formula & symmetry & case & functional & remark & result \\
\hline
β-N$_{4}$Si$_{3}$ & - & silicon–hydrogen complex (Si$_\text{N}$–H$_\text{i}$), N site, CN = 3 (Si), d$_{avg}$ = 1.74 Å, M = 1 μB (q = +1), 0 μB (q = 0) & hybrid DFT (HSE06) & one charge is never the lowest (negative U); such values missed their lab check & photoluminescence linewidth at 0 K for recombination of a conduction-band electron with the defect in charge state +1 0.59 eV \\
hydroxylated anatase TiO$_{2}$(001) (4.7 terminal OH nm⁻²) & - & reaction (O)2Ti(NMe2)2* + H2O → (O)2Ti(NMe2)(OH)* + HNMe2 (co-reactant's ligand exchange; following O-H* + Ti(NMe2)4 → O-Ti(NMe2)3* + HNMe2 and then O-H* + O-Ti(NMe2)3* → (O)2Ti(NMe2)2* + HNMe2; the grafted Ti is bonded to two O of the surface), 1.28 nm² simulation cell & transition-state theory on r2SCAN+rVV10 & this method missed its lab check on barriers; the starting fragment isn't quite the equation's & decadic logarithm of the rate per available site in 1/s, from the gas phase over the barrier, at 1 Torr and 200 °C 3.0; decadic logarithm of the rate per available site in 1/s, from the gas phase over the barrier, at 1 Torr and 300 °C 2.6; decadic logarithm of the rate per available site in 1/s, from the gas phase over the barrier, at 1 Torr and 400 °C 2.3 \\
clean Ru(0001) & - & band of the antisymmetric Mo-Cl stretch of Cl bonded to Mo and Ru (one mode per cell) at the reacting site after the step MoCl4* → MoCl3* + Cl* (earlier: MoCl5 dissociates at its bond to Cl), slab model with a cell area of 1.0 nm² & DFT (PBEsol) & the product may have lower forms & average length of the bonds undergoing the stretching vibration 2.354 Å \\
reaction Ni(CH2CHCH2)(Cp)* → Ni(Cp)* + CH2CHCH2* on Ni-terminated δ-Ni2Si(100) (axes b < a < c) precovered with 1.9 CH2CHCH2 per nm² & - & periodic surface cell of 1.05 square nanometres & harmonic transition-state theory on rev-vdW-DF2 & this method missed its lab check on clean surfaces' barriers; the layer rearranges into a higher form than its reference, and a lower one may exist; no saddle was found on the path; may be too fast, as any rise to the separated fragments isn't counted & log10(reaction probability per collision from the gas) at 300 °C, site blocking by the layer ignored 0.0 \\
amorphous Ga-Zn oxide (Ga:Zn = 1:5) & - & Zn atom (bonded to 4 O and 1 H; to 4 O without the defect; 1.68 Å from the defect) at interstitial H (charge -1; as H on metal; nearest metals Zn at 1.7 Å, Zn at 1.7 Å, Ga at 2.9 Å, Zn at 3.2 Å and Zn at 3.2 Å) & DFT (r2SCAN) & not checked against measurements; a learned potential made the glass; usually not the lowest form at this charge; without the cell's charged background, about 0.2 eV higher per unit of positive charge; with the core hole its sign may differ & initial-state zinc 1s core-electron binding energy minus its mean value in the film without defects 0.38 eV; Zn 1s binding energy shift in the initial-state approximation, relative to the same atom without the defect -0.43 eV \\
Si-rich a-SiN:H with 13 at.% H (Si$_{52}$N$_{56}$H$_{16}$ model) & - & reaction Si-H + NH3 → Si-NH2 + H2 of one molecule with one Si-H bond, at one 1.49 Å bond picked as typical, with the attacked Si bonded to 1 H, 2 N and 1 Si, and the leaving H to 1 Si, at the transition state & r2SCAN+rVV10 & the glass is a bond-switching model; a higher saddle may lie on the way & magnitude of the imaginary frequency with all other glass atoms fixed 503 cm^-1; Si–H distance (attacked atom to leaving atom) 2.16 Å; distance of the molecule's nitrogen atom from the attacked silicon atom 1.86 Å; d(N_molecule–H_transferred) 1.03 Å; H(leaving)–H(transferred) distance 2.18 Å \\
reaction Ni(acac)2(g) + CH3CH2OH(g) → Ni(s) + 2 Hacac(g) + CH2CHOH(g) & - & Hacac: acetylacetone (enol), acac: acetylacetonate & RPBE//rev-vdW-DF2 & this method missed its lab check, putting depositions too far uphill & reaction energy (electronic) 0.60 eV; free energy of reaction, ΔG$_{r}$, at 200 °C and a partial pressure of 1 bar for each gas -0.41 eV; free energy of reaction, ΔG$_{r}$, at 300 °C and a partial pressure of 1 bar for each gas -0.59 eV; free energy of reaction, ΔG$_{r}$, at 400 °C and a partial pressure of 1 bar for each gas -0.77 eV \\
cubic O$_{3}$Y$_{2}$ & Ia-3 & substitutional bismuth on the yttrium site (BiY), Y site, CN = 6 (O), d$_{avg}$ = 2.28 Å, M = 1 μB (q = -3), 0 μB (q = -4) & HISS & one charge is never the lowest (negative U); it has rearranged away from the named sites; the same atoms are lower as another defect; the host also self-traps holes; such values missed their lab check & classical (Franck-Condon) emission energy for radiative hole capture at charge -4 4.78 eV \\
O vacancy near the Al$_{2}$O$_{3}$/As-terminated In$_{0.5}$Ga$_{0.5}$As(001) interface & - & in amorphous Al$_{2}$O$_{3}$, 1.8 Å from interface 1, where the upper (001) face of In$_{0.5}$Ga$_{0.5}$As, terminated by As, meets Al$_{2}$O$_{3}$, with 4 bonds to Al & hybrid DFT (HSE06) & one site in one model; one charge is only metastable; the glass itself may hold the carrier; this method missed its lab check; includes rebonding & ΔQ = (Σ m$_{i}$ ΔR_i²)^½ between charge states 0 and -2 12.3 amu^½ Å \\
MgSiO$_{3}$ glass & - & reaction Si-O + HCl → Si-Cl + H-O of one molecule with one Si-O bond, one reaction site chosen for a low transition state: 1.55 Å bond, attacked Si 4-fold coordinated by O, leaving O linked to 1 Si and 1 Mg at 151° from the bond & rev-vdW-DF2 on r2SCAN+rVV10 geometries & the same calculation in r2SCAN+rVV10 missed its lab check on reaction energies; a learned potential made the glass; other bonds change too; the search is unsure in glasses with a metal; the molecule falls apart with no barrier; the attacked bond doesn't fully break & E(product) − E(empty glass) − E(free molecule) 0.47 eV \\
bare GaP(110) & - & etch step *PH2 + *PH → *P + PH3(g) (PH3 forming from PH2 and a neighbouring PH; once the site has reacted with 3 HCl), 1.25 nm² cell & r2SCAN+rVV10 & its k-points omit Γ, so the gap may be too wide; the initial surface may have a lower form & slab valence band maximum (VBM) including surface states, relative to vacuum, before reaction -6.33 eV; lowest unoccupied orbital energy of the initial slab on the absolute vacuum scale -4.52 eV \\
surface reaction HfHNF_ads → HfHN_ads + F_ads on HfN(100), Hf/N termination & - & - & RPBE//rev-vdW-DF2 & this method puts whole depositions too far uphill & reaction energy with each species adsorbed separately 0.34 eV \\
Co & Fm-3m & S bound to a monovacancy, FM, S coordinated by 12 Co, including the vacancy formation energy, relative to S$_{2}$ gas & PBEsol on rescaled RPBE geometries & not checked against measurements & E$_{sol}$ (no ZPE) -0.60 eV \\
amorphous Al$_{2}$O$_{3}$ with 7.2 OH groups/nm² & - & C atom (bonded to 3 H and N; one of 4 alike) of intact adsorbed Mo(NtBu)2(NMe2)2, adsorbate coverage of 0.45 per nm² & PBEsol ΔSCF on r2SCAN+rVV10 geometries & not checked against measurements; one small patch, and a learned potential made the glass; the surface is metastable, as it has a lower form; at best metastable, as a reacted form is lower; a bond of the surface opens & C 1s core-level BE shift referenced to C bonded to 3 H and N in the isolated Mo(NtBu)2(NMe2)2 precursor -0.14 eV \\
water attack on the SiN_x model cluster Si(NH$_{2}$)$_{2}$(OH)-NHSiH$_{3}$ in the aqueous phase with rupture of the Si–N bond & - & no added explicit water, 1 mol L⁻¹ etchant, associative reaction path & PBE0-D3(BJ)/SMD//B3LYP-D4 & this method missed its lab check; the change with temperature is unreliable; probably overstates the barrier, as another protonated group would leave first; ωB97M-V's Si-N barriers are far below those from measured etch rates & decadic logarithm of the Eyring–Polanyi rate per bond in s⁻¹ at 80 °C in neat water -1.3; decadic logarithm of the Eyring–Polanyi rate per bond in s⁻¹ at 160 °C in neat water 0.5 \\
amorphous In-Ga-O with In:Ga = 1:2 & - & O atom (bonded to 3 Ga at 1.81 to 1.91 Å), defect-free quenched configuration #7 & LAK on r2SCAN geometries & such values missed their lab check; a learned potential made the glass & C_Q (e²qQ/h) of ¹⁷O 4.34 MHz \\
bare, unpassivated (111) Cu$_{2}$O & - & surface Cu atom (bonded to O, and to Cl of the adsorbate; 0.7 Å below the adsorbate-free surface's top heavy atom; Cu-O 1.85 Å, Cu-adsorbate Cl 2.10 Å) beside reacted Si(nPr)Cl3 (split into C3H7Cl2Si (on Cu and O) and Cl (on Cu)), adsorbate coverage of 0.81 per nm² & r2SCAN ΔSCF on r2SCAN+rVV10 geometries & its lab check passed, but had no case like this; another termination may be more stable; the surface is metastable, as it has a lower form; includes a rearrangement of the slab; its calibration, in a metal, may not carry over; other products may be lower; less sure for a transition metal in a compound & BE(Cu 2p3/2) relative to E$_{vac}$ of the surface prior to adsorption (single-line experimental calibration) 937.70 eV \\
CH$_{3}$C(CH)N on the Ni/Si-terminated NiSi(010) surface (b < a < c setting) & - & - & optB88-vdW//rev-vdW-DF2 & the same calculation in rev-vdW-DF2 missed its lab check & formation energy E$_{f}$ with respect to gaseous CH$_{4}$, NH$_{3}$ and H$_{2}$ 2.39 eV \\
Bi_3/ZnO(10-10) (wurtzite, bare surface) & - & unreacted on the surface & rev-vdW-DF2 & the same calculation in r2SCAN+rVV10 missed its lab check & energy change on going from the flat-lying to the heaped or upright form 0.94 eV \\
single Ni adatom at a square-microfacet (A-type) step on the Ti(0001) surface & - & - & transition-state theory on r2SCAN+rVV10 with PBEsol's prefactor & this method missed its lab check on barriers & downhill hop rate across the step edge, per path, 25 °C 5.5e-08 s⁻¹; downhill hop rate across the step edge, per path, 100 °C 0.00051 s⁻¹; downhill hop rate across the step edge, per path, 250 °C 17 s⁻¹; downhill hop rate across the step edge, per path, 400 °C 5400 s⁻¹ \\
excess chlorine atom in a-Ta$_{50}$Si$_{20}$N$_{30}$ & - & in one cell, at the highest saddle of the easiest endless path, with nearby atoms Si 2.26, Ta 2.39, Ta 2.45, Si 2.46, Ta 2.47, Ta 2.65 Å away, without zero-point energy & DFT (r2SCAN) & not checked against measurements; a lower path may have been missed; for H in metallic glasses such barriers are mostly above the measured ones; a learned potential made the glass & E$_{a}$,perm (per atom, vs. Cl$_{2}$ gas) 4.76 eV \\
Ti at the coincidence interface of Ir(111) with bcc Ta(110) & - & one solute atom per 0.77 nm², matched at 6:5 surface cells, rotated by 19.5°, Ta strained by 0.8% and -1.3% & DFT (PBEsol) & the same calculation in r2SCAN missed its lab check; an idealized interface, with no sites tried inside the Ta; the conductor would break within itself first & Rice-Wang embrittlement energy per solute atom, signed negative for embrittlers and positive for cohesion enhancers, solute ending up on the Ir fracture surface -0.46 eV \\
α-quartz SiO2(0001) with 9.7 geminal silanols per nm² & - & etch step (*O)Si(OH)3 + H2O(g) + H2O(g) → *OH + H2O(g) + Si(OH)4(g) (H2O breaking the last Si-O back bond, with a second H2O as the proton's relay; once the site has reacted with 1 H2O), 1.44 nm² cell & transition-state theory on RPBE//r2SCAN+rVV10 & r2SCAN+rVV10 missed its lab check on barriers; a higher saddle may lie on the way & log10 of the rate constant in s⁻¹ for reaction from the adsorbed state at 25 °C -36.9; log10 of the rate constant in s⁻¹ for reaction from the adsorbed state at 250 °C -16.3; log10 of the rate constant in s⁻¹ for reaction from the adsorbed state at 600 °C -5.4 \\
a-InGaZnO (In:Ga:Zn = 1:4:1) & - & O atom (bonded to 1 In and 2 Ga at 1.85 to 2.11 Å), defect-free quenched configuration #3 & r2SCAN with semicore states & such values missed their lab check; a learned potential made the glass & C_Q (e²qQ/h) of ¹⁷O 5.49 MHz \\
H interstitial in amorphous In-W-Zn-O (In:W:Zn = 3:1:2) & - & averaged over O sites with 1 In + 3 Zn neighbours & DFT (r2SCAN) & a learned potential made the glass; not checked against measurements & energy relative to the mean O site, charge state +1 -0.16 eV \\
interstitial O near the amorphous Al$_{2}$O$_{3}$/β-Ga$_{2}$O$_{3}$(-201) interface & - & 0.7 Å into the β-Ga2O3 from interface 1, bonded to 1 Al + 1 Ga + 1 O at charge +1, bonded to 3 Al at charge -2 & hybrid DFT (HSE06) & one site in one model & spin-only total magnetic moment of the supercell, charge state 0 0.00 μ_B; nearest-neighbour distance of the O atom (O–O), q = 0 1.400 Å; IAO partial charge on O (charge state 0) -0.41 e \\
a-InGaZnO (In:Ga:Zn = 1:1:2) & - & O atom (bonded to 1 In, 1 Ga and 2 Zn at 1.87 to 2.17 Å), defect-free quenched configuration #8 & LAK on r2SCAN geometries & such values missed their lab check; a learned potential made the glass & C_Q (e²qQ/h) of ¹⁷O 1.69 MHz \\
bare Ir(111) & - & ordered monolayer of the alcohol C4H10O (R-OH → RO* + ½ H2, R = butyl), 4.49 molecules per nm², 2 per cell & optB88-vdW on rev-vdW-DF2 geometries & this kind of calculation missed its lab check; such changes were mostly too negative; noisy by about 0.05 eV & ΔΦ -1.20 eV \\
bare Cu(100) & - & surface Cu atom (bonded to 8 Cu, and to N and Si of the adsorbate; level with the adsorbate-free surface's top heavy atom) beside reacted trisilylamine (split into H8NSi3 (on Cu) and H (on Cu)), coverage 0.99 per nm² & r2SCAN on r2SCAN+rVV10 geometries & other products may be lower & ground-state Bader charge of Cu 0.08 e; final-state Bader charge of Cu, including the core-hole charge 0.59 e \\
AlCu & C2/m & H at a vacancy of Cu near Cu on Al's site, replacing one 4i Al atom whose nearest neighbor is Cu at 2.43 Å, cell with β = 125° & PBEsol + defect scattering theory & not checked against measurements & isotropic average of the dilute-limit defect resistivity per at.% 7.39 μΩ cm per at.% \\
the reaction SiBrI3* → SiBrI2* + I* on Mo/Si-terminated tetragonal MoSi2(110) & - & - & harmonic transition-state theory on RPBE//rev-vdW-DF2 & the barrier may be too low, as DFT didn't follow the whole path & log10 of the rate constant of the forward reaction in s⁻¹ at 200 °C 9.4; log10 of the rate constant of the forward reaction in s⁻¹ at 300 °C 9.9; log10 of the rate constant of the forward reaction in s⁻¹ at 400 °C 10.3; log₁₀(k_−1/s⁻¹), reverse step, per site with θ = 1 for each reacting adsorbate, T = 300 °C 2.2; log10 γ at 300 °C, γ = reaction probability per gas-surface collision 0.0 \\
2H-MoSe$_{2}$ & - & substitutional bismuth on the selenium site (BiSe), chemical potentials referenced to the elemental phases & r2SCAN+rVV10 with HSE06 band edges & not checked against measurements & defect formation energy E^f for a mid-gap Fermi level 1.99 eV; favored charge state for the Fermi level at the gap center -1 e \\